At the HSE level, a neutral Pd-on-Rh antisite in RhPd3 (Pm-3m) (32-atom cell) shows a N(E) within ~0.4 eV of E_F of 1.071 states/eV per atom. At the AM05 level, silver incorporated on the iridium sublattice in AlIr2Y3Mg3 (P31m, trigonal) (on 1 of 6 sublattice sites) shows a N(E) within ~0.4 eV of E_F of 0.640 states/eV per atom. At the GGA-PBEsol level, a neutral vacancy on the niobium sublattice in NiNbTi (Ima2, orthorhombic) (24-atom host supercell) shows a N(E) within ~0.4 eV of E_F of 1.105 states/eV per atom. At the BLYP level, ordered W1.5Mo1.5Ni (P4mm, tetragonal) shows a N(E) within ~0.4 eV of E_F of 0.863 states/eV per atom. At the HSE03 level, ordered Hf0.5Zr0.5In0.5Al0.5 (P4mm, tetragonal) shows a N(E) within ~0.4 eV of E_F of 0.575 states/eV per atom. At the EV93 level, a neutral vacancy on the rhodium sublattice in ordered Ba0.5Ca0.5RhGe (P4mm, tetragonal) (24-atom host supercell) shows a N(E) within ~0.4 eV of E_F of 0.587 states/eV per atom. According to HSE, C substituting for N in Ca3N (P63/mcm) (1 in 6) has a N(E) within ~0.4 eV of E_F of 0.396 states/eV per atom. According to GGA-PBEsol, Ti4AgAl5 (P4/mmm) has a N(E) within ~0.4 eV of E_F of 0.739 states/eV per atom. According to HSE, Ge substituting for Sn in Ti5Sn3 (P63/mcm) (1 in 12) has a N(E) within ~0.4 eV of E_F of 0.507 states/eV per atom. According to HSE12s+SOC, In3Au4Sb (Pmm2, orthorhombic) has a N(E) within ~0.4 eV of E_F of 0.294 states/eV per atom. According to HSE, Al4Ag2MoNb (Pmm2, orthorhombic) has a N(E) within ~0.4 eV of E_F of 0.515 states/eV per atom. At the TM level, Ba2Au6Tl3In3 (Pm) shows a N(E) within ~0.4 eV of E_F of 0.380 states/eV per atom. According to r2SCAN+rVV10, phosphorus incorporated on the sulfur sublattice (site 3 of 3) in ordered SnS0.75Se0.75Te0.5 (Pm, monoclinic) (on 1 of 6 sublattice sites) has a N(E) within ~0.4 eV of E_F of 0.197 states/eV per atom. According to HSE, Sn7Nb10 (P-31m, trigonal) has a N(E) within ~0.4 eV of E_F of 0.494 states/eV per atom. At the HSE level, Mo3W2Ta4 (P-3m1, trigonal) shows a N(E) within ~0.4 eV of E_F of 0.549 states/eV per atom. At the DFT-LDA level, Zn10Cu2Zr (P-1, triclinic) shows a N(E) within ~0.4 eV of E_F of 0.286 states/eV per atom.